DFT results

HSE06 + spin-orbit coupling run on B-doped a-Ti₀.₅₀Si₀.₅₀/Si contact (sample 22, dopant on Si site 1 in plane 2, with 4 Si neighbors) finished: dopant segregation energy referenced to the bulk = -0.85 eV, electron barrier height shift = 0.428 eV
HSE run on B migration along the Si⁰–Si²⁺–O path at the Si(001)/SiO₂ interface (model B, entry 12, Si–Si bond length 2.34 Å, Si–O–Si bond angle 138°) finished: energy of formation relative to the atom in the silicon crystal = 2.40 eV
LDA (CP2K, on a learned potential's structure, grid ry: 600, mesh ang: 28, transmission mesh ang: 130) run on a (10-12) grain boundary in Ru with O in hole 1 and C for its roomy atom and S for its tight atom finished: area-specific resistance = 1.070 fΩ m²
HSE06 (our DFT code, free layers: 3, k points: 12, layers: 6) run on oxygen chemisorbed on a one-atom-thick molybdenum overlayer on rhodium on the (111) face of iridium finished: adsorption energy E_ads of O at 1/4 monolayer = -4.26 eV, incremental adsorption energy of O from 1/4 to 1/2 ML coverage = -4.38 eV, ΔΦ at 1/4 ML = -0.22 eV
the mean of r2SCAN and BEEF-vdW run on oxygen on a monolayer of Ir on Rh(111) finished: adsorption energy E_ads of O at 1/4 monolayer = -1.56 eV, layer inversion energy for the two outermost layers under adsorbed oxygen = -0.23 eV/atom
CCSD(T) (PySCF, basis: def2-TZVPD) run on C2H4 leaving F3Si-CH2CH2F finished: barrier = 1.263 eV
LDA (CP2K, on a learned potential's structure, grid ry: 600, mesh ang: 28, transmission mesh ang: 130) run on Σ = 7 (123) CSL boundary in molybdenum decorated with O in interstice 1 and C in interstice 3 finished: area-specific resistance = 1.580 fΩ m²
the mean of r2SCAN and BEEF-vdW run on O/Rh(1 ML)/Os(0001) (ε = +3%) finished: adsorption energy E_ads of O at 1/4 monolayer = -1.88 eV, incremental adsorption energy of O from 1/4 to 1/2 ML coverage = -1.43 eV, O adsorption energy (θ = 1/2 → 1 ML) = -1.00 eV, ΔΦ at 1/4 ML = 0.43 eV, ω_⊥ of adsorbed O at θ = 1/4 ML = 409 cm⁻¹, layer inversion energy for the two outermost layers under adsorbed oxygen = 0.15 eV/atom
HSE06 (our DFT code, on a learned potential's structure, coarse mesh) run on a (11-22) grain boundary in Ru with O in hole 3 finished: segregation energy normalised per defect = -0.18 eV
HSE run on Ge migration along Si³⁺–O–C (C substituting for Si³⁺) at the Si(110)/SiO₂ interface (model B, across bridge 12, Si–O–Si angle 132°) (remark: the structure didn't stay intact) finished: energy of formation relative to the atom in the silicon crystal = 1.76 eV
HSE run on germanium diffusing by the Si(0)-Si(III)-O route at the boundary between (110)-oriented silicon and SiO₂ (model D, entry 12, 2.36 Å Si-Si bond, 127° Si-O-Si angle) finished: energy of formation relative to the atom in the silicon crystal = 2.16 eV, reaction energy of the hop = 3.84 eV, migration energy barrier = 3.93 eV
r2SCAN (our DFT code, on a learned potential's structure) run on Σ5(210) GB in copper (second configuration) containing interstitial carbon at site 1, interstitial oxygen at sites 2 and 3, and substitutional carbon at the expanded site finished: area-specific resistance = 2.062 fΩ m²
BEEF-vdW (VASP, hop ceiling: 10) run on O* on Rh_ML/Ru(0001) after O₂ exposure (30 L, T = 200 K) finished: differential adsorption energy of atomic oxygen at the coverage reached = -1.59 eV, mean E_ad of atomic oxygen = -1.65 eV
r2SCAN (VASP, grain ang: 14, mesh ang: 45, relaxed ang: 9) run on Co Σ11(113) with P_Co at the tight GB site finished: segregation energy normalised per defect = -0.2 eV
r2SCAN (VASP, runs: 64) run on oxygen adsorbed on Mo(110) after dosing 56 L O₂ at 300 K finished: differential adsorption energy of atomic oxygen at the coverage reached = -3.79 eV, mean E_ad of atomic oxygen = -4.10 eV
HSE06 (VASP, spin orbit: False) run on O₂ on a Ru monolayer on Re(0001) with 1/4 ML of preadsorbed O finished: O₂ dissociation barrier height = 0.13 eV, ΔE for dissociative adsorption of O₂ = -3.54 eV, work function before O₂ adsorption = 5.17 eV
r2SCAN (VASP, relaxed, arrangements: 6, force limit: 0.015, mesh: 3) run on Si hopping along O-Si⁴⁺-O at a Si(110)/SiO2 interface, model A (around 12: Si-O-Si 131° and 129°) at -0.1% strain finished: energy of formation relative to the atom in the silicon crystal = 3.81 eV
HSE06 + spin-orbit coupling run on Sn substituting for Si in atomic layer 1 of the interface between amorphous Ti₀.₆₂Si₀.₃₈ and Si (site 1, coordinated by 2 Ti and 5 Si, sample 2) finished: dopant segregation energy referenced to the bulk = 0.2 eV, electron barrier height shift = -0.027 eV
CCSD(T) (Psi4, basis: cc-pV(T+d)Z) run on the insertion of Al(CH3) into H3Si-SiH3 finished: activation barrier for insertion = 93.16 kJ mol⁻¹
r2SCAN (VASP) run on oxygen on +3.5%-strained Pt_ML/Ir/Ru(0001) finished: adsorption energy E_ads of O at 1/4 monolayer = -1.05 eV, incremental adsorption energy of O from 1/4 to 1/2 ML coverage = -0.53 eV
r2SCAN (VASP) run on O/Co(0001) system at an applied strain of -3% finished: adsorption energy E_ads of O at 1/4 monolayer = -2.66 eV, incremental adsorption energy of O from 1/4 to 1/2 ML coverage = -1.55 eV, O adsorption energy (θ = 1/2 → 1 ML) = -0.65 eV
the mean of r2SCAN and BEEF-vdW run on O₂ on 1 ML Mo/W(110) with 3/8 ML coadsorbed oxygen (beside the pair) finished: O₂ dissociation barrier height = 0.00 eV, ΔE for dissociative adsorption of O₂ = -7.29 eV, work function before O₂ adsorption = 5.03 eV
HSE06 (VASP) run on oxygen on a monolayer of Co on Ni on Co(0001) at +1% strain finished: adsorption energy E_ads of O at 1/4 monolayer = -2.73 eV, ΔΦ at 1/4 ML = 0.82 eV
a tunnelling model on HSE06 + spin-orbit coupling run on Sn for Si in plane 4 (site 1, with 4 Si as neighbours) at a contact of amorphous Zr0.50Si0.50 on Si, sample 2 finished: log₁₀(ρ_c in Ω·cm²) = -9.01